## tetragonal NbP (niobium monophosphide) in I4₁md, free-standing 1.09 nm thick (112) film, 10 atomic layers thick, different top and bottom surfaces, ordered adsorption of F (3.4 atoms/nm²) on the Nb-terminated top only, conduction along [11̄0] at 300 K
RPBE on rescaled r²SCAN geometries results
remark: not checked against measurements; functionals differ widely on its moments
ballistic conductance per unit width at E − E_F = -0.2 eV: 1.71 G₀/nm
ballistic conductance per unit width at E − E_F = -0.1 eV: 2.01 G₀/nm
ballistic conductance per unit width at E − E_F = +0.1 eV: 3.31 G₀/nm
ballistic conductance per unit width at E − E_F = +0.2 eV: 3.94 G₀/nm

## cubic TaN (tantalum(III) nitride) in Fm3̄m, free-standing 2.2 nm thick (100) film, 10-layer slab at 300 K, current in the [001] direction
RPBE on rescaled r²SCAN geometries results
remark: not checked against measurements
ballistic conductance per unit width: 26.4 G₀/nm
ballistic conductance per unit area: 0.922 ×10¹⁵ S/m²
ballistic conductance per unit area normalised by its bulk value: 0.635
bulk-normalized conductivity (CRTA, same τ as bulk): 0.464

## tetragonal Al₃Ti (titanium trialuminide) in I4/mmm, free-standing 1.37 nm thick (112) film, D0_22, 6 atomic layers thick, T = 300 K, transport along [11̄0]
RPBE on rescaled r²SCAN geometries results
remark: not checked against measurements; functionals differ widely on its moments
ballistic conductance per unit width at E − E_F = -0.2 eV: 7.07 G₀/nm
ballistic conductance per unit width at E − E_F = -0.1 eV: 6.29 G₀/nm
ballistic conductance per unit width at E − E_F = +0.1 eV: 6.14 G₀/nm
ballistic conductance per unit width at E − E_F = +0.2 eV: 4.98 G₀/nm

## hexagonal Re (rhenium) in P6₃/mmc, free-standing 1.78 nm thick (0001) film, 8-layer slab at 300 K, current in the [112̄0] direction
r2SCAN results
remark: not checked against measurements
ballistic conductance per unit width at E − E_F = -0.2 eV: 30.9 G₀/nm
ballistic conductance per unit width at E − E_F = -0.1 eV: 27.0 G₀/nm
ballistic conductance per unit width at E − E_F = +0.1 eV: 22.1 G₀/nm
ballistic conductance per unit width at E − E_F = +0.2 eV: 22.5 G₀/nm